Q: What does HSE06 + SOC give for ordered CuInSe0.5S1.5 (C2, #5)?
A: The intrinsic thermopower at 600 K is -607 μV K⁻¹ and the intrinsic thermopower at 900 K is -383 μV K⁻¹.

Task: estimate the r²SCAN result for AgLaOTe (P4/nmm, #129) (at 300 K).
Answer: 50% quantile of the κL-weighted phonon frequency distribution 89 cm⁻¹ and 90% quantile of the κL-weighted phonon frequency distribution 342 cm⁻¹